First-principles data

Bi7La3 [Cmmm] by r2SCAN+rVV10 => states at the Fermi level 0.54 per eV per atom
MgB [R-3m] by r2SCAN => mean Bader charge (Mg) 1.06 e, mean Bader charge (B) -1.06 e
ZnCs2SiS4 [Fddd] by HSE06 => calculated band gap 4.45 eV
CrSiPO [P4/nmm] by r2SCAN => mean Bader basin volume (Cr) 12.1 Å³, mean Bader basin volume (Si) 13.8 Å³, mean Bader basin volume (P) 25.0 Å³, mean Bader basin volume (O) 14.2 Å³